Calculated properties

With scalar-relativistic r2SCAN, we obtain for a free pair of neutral strontium atoms (Φ = V/VC, with VC the bare-nucleus Coulomb repulsion, lowest electronic state found) (remark: not checked against measurements) a V(r)/[Z₁Z₂e²/(4πε₀r)] at a separation of 1.3 Å of 0.00436, a V(r)/[Z₁Z₂e²/(4πε₀r)] at a separation of 1.4 Å of 0.00333, a V(r)/[Z₁Z₂e²/(4πε₀r)] at a separation of 1.5 Å of 0.00258, a V(r)/[Z₁Z₂e²/(4πε₀r)] at a separation of 1.6 Å of 0.00199, a V(r)/[Z₁Z₂e²/(4πε₀r)] at a separation of 1.8 Å of 0.00120 and a V(r)/[Z₁Z₂e²/(4πε₀r)] at a separation of 2 Å of 0.000740.

With scalar-relativistic r2SCAN, we obtain for a neutral Sr atom interacting with a neutral I atom in vacuum (Φ = V/VC, with VC the bare-nucleus Coulomb repulsion, lowest electronic state found) (remark: not checked against measurements) a V(r)/[Z₁Z₂e²/(4πε₀r)] at a separation of 0.8 Å of 0.0169, a V(r)/[Z₁Z₂e²/(4πε₀r)] at a separation of 0.9 Å of 0.0121, a V(r)/[Z₁Z₂e²/(4πε₀r)] at a separation of 1 Å of 0.00898, a V(r)/[Z₁Z₂e²/(4πε₀r)] at a separation of 1.1 Å of 0.00681, a V(r)/[Z₁Z₂e²/(4πε₀r)] at a separation of 1.2 Å of 0.00518 and a V(r)/[Z₁Z₂e²/(4πε₀r)] at a separation of 1.3 Å of 0.00394.

Calculations on a neutral Si atom interacting with a neutral Ar atom in vacuum (Φ = V/VC, with VC the bare-nucleus Coulomb repulsion, lowest electronic state found) with scalar-relativistic r2SCAN (remark: not checked against measurements) yield a V(r)/[Z₁Z₂e²/(4πε₀r)] at a separation of 2.8 Å of -1.53e-05.

With scalar-relativistic r2SCAN, we obtain for an isolated pair of neutral Sn and Ta atoms (lowest electronic state found, the interaction energy over the bare nuclei's repulsion) (remark: not checked against measurements; lacks spin-orbit coupling, which matters here) a V(r)/[Z₁Z₂e²/(4πε₀r)] at a separation of 1.8 Å of 0.000279, a V(r)/[Z₁Z₂e²/(4πε₀r)] at a separation of 2 Å of 6.77e-05, a V(r)/[Z₁Z₂e²/(4πε₀r)] at a separation of 2.2 Å of -4.23e-05 and a V(r)/[Z₁Z₂e²/(4πε₀r)] at a separation of 2.4 Å of -9.98e-05.

With scalar-relativistic r2SCAN, we obtain for a neutral O atom interacting with a neutral Au atom in vacuum (Φ = V/VC, with VC the bare-nucleus Coulomb repulsion, lowest electronic state found) (remark: not checked against measurements) a V(r)/[Z₁Z₂e²/(4πε₀r)] at a separation of 1.1 Å of 0.00420, a V(r)/[Z₁Z₂e²/(4πε₀r)] at a separation of 1.2 Å of 0.00250, a V(r)/[Z₁Z₂e²/(4πε₀r)] at a separation of 1.3 Å of 0.00133, a V(r)/[Z₁Z₂e²/(4πε₀r)] at a separation of 1.4 Å of 0.000553, a V(r)/[Z₁Z₂e²/(4πε₀r)] at a separation of 1.5 Å of 5.3e-05 and a V(r)/[Z₁Z₂e²/(4πε₀r)] at a separation of 1.6 Å of -0.000253.

Calculations on a neutral Cl atom interacting with a neutral Sr atom in vacuum (Φ = V/VC, with VC the bare-nucleus Coulomb repulsion, lowest electronic state found) with scalar-relativistic r2SCAN (remark: not checked against measurements) yield a V(r)/[Z₁Z₂e²/(4πε₀r)] at a separation of 1.8 Å of 0.000525, a V(r)/[Z₁Z₂e²/(4πε₀r)] at a separation of 2 Å of -0.000354 and a V(r)/[Z₁Z₂e²/(4πε₀r)] at a separation of 2.2 Å of -0.000875.

Calculations on an isolated pair of neutral Al and Ir atoms (lowest electronic state found, the interaction energy over the bare nuclei's repulsion) with scalar-relativistic r2SCAN (remark: not checked against measurements) yield a V(r)/[Z₁Z₂e²/(4πε₀r)] at a separation of 0.6 Å of 0.0331, a V(r)/[Z₁Z₂e²/(4πε₀r)] at a separation of 0.7 Å of 0.0228 and a V(r)/[Z₁Z₂e²/(4πε₀r)] at a separation of 0.8 Å of 0.0160.

Calculations on a neutral Cl atom interacting with a neutral Tl atom in vacuum (Φ = V/VC, with VC the bare-nucleus Coulomb repulsion, lowest electronic state found) with scalar-relativistic r2SCAN (remark: not checked against measurements) yield a V(r)/[Z₁Z₂e²/(4πε₀r)] at a separation of 0.3 Å of 0.122, a V(r)/[Z₁Z₂e²/(4πε₀r)] at a separation of 0.35 Å of 0.0957, a V(r)/[Z₁Z₂e²/(4πε₀r)] at a separation of 0.4 Å of 0.0761, a V(r)/[Z₁Z₂e²/(4πε₀r)] at a separation of 0.45 Å of 0.0609, a V(r)/[Z₁Z₂e²/(4πε₀r)] at a separation of 0.5 Å of 0.0493 and a V(r)/[Z₁Z₂e²/(4πε₀r)] at a separation of 0.6 Å of 0.0336.

Calculations on a neutral P atom interacting with a neutral K atom in vacuum (Φ = V/VC, with VC the bare-nucleus Coulomb repulsion, lowest electronic state found) with scalar-relativistic r2SCAN (remark: not checked against measurements) yield a V(r)/[Z₁Z₂e²/(4πε₀r)] at a separation of 1.6 Å of 0.00268, a V(r)/[Z₁Z₂e²/(4πε₀r)] at a separation of 1.8 Å of 0.00150, a V(r)/[Z₁Z₂e²/(4πε₀r)] at a separation of 2 Å of 0.000878, a V(r)/[Z₁Z₂e²/(4πε₀r)] at a separation of 2.2 Å of 0.000158, a V(r)/[Z₁Z₂e²/(4πε₀r)] at a separation of 2.4 Å of -0.000337 and a V(r)/[Z₁Z₂e²/(4πε₀r)] at a separation of 2.6 Å of -0.000620.

With scalar-relativistic r2SCAN, we obtain for a neutral Cu atom interacting with a neutral Ge atom in vacuum (Φ = V/VC, with VC the bare-nucleus Coulomb repulsion, lowest electronic state found) (remark: not checked against measurements) a V(r)/[Z₁Z₂e²/(4πε₀r)] at a separation of 0.25 Å of 0.179, a V(r)/[Z₁Z₂e²/(4πε₀r)] at a separation of 0.3 Å of 0.140, a V(r)/[Z₁Z₂e²/(4πε₀r)] at a separation of 0.35 Å of 0.110, a V(r)/[Z₁Z₂e²/(4πε₀r)] at a separation of 0.4 Å of 0.0848, a V(r)/[Z₁Z₂e²/(4πε₀r)] at a separation of 0.45 Å of 0.0668 and a V(r)/[Z₁Z₂e²/(4πε₀r)] at a separation of 0.5 Å of 0.0539.

With scalar-relativistic r2SCAN, we obtain for a neutral Si atom interacting with a neutral Ni atom in vacuum (Φ = V/VC, with VC the bare-nucleus Coulomb repulsion, lowest electronic state found) (remark: not checked against measurements) a V(r)/[Z₁Z₂e²/(4πε₀r)] at a separation of 1.8 Å of -0.000840.

Calculations on a neutral Be atom interacting with a neutral Ca atom in vacuum (Φ = V/VC, with VC the bare-nucleus Coulomb repulsion, lowest electronic state found) with scalar-relativistic r2SCAN (remark: not checked against measurements) yield a V(r)/[Z₁Z₂e²/(4πε₀r)] at a separation of 1.3 Å of 0.0102, a V(r)/[Z₁Z₂e²/(4πε₀r)] at a separation of 1.4 Å of 0.00820, a V(r)/[Z₁Z₂e²/(4πε₀r)] at a separation of 1.5 Å of 0.00671, a V(r)/[Z₁Z₂e²/(4πε₀r)] at a separation of 1.6 Å of 0.00553, a V(r)/[Z₁Z₂e²/(4πε₀r)] at a separation of 1.8 Å of 0.00369 and a V(r)/[Z₁Z₂e²/(4πε₀r)] at a separation of 2 Å of 0.00242.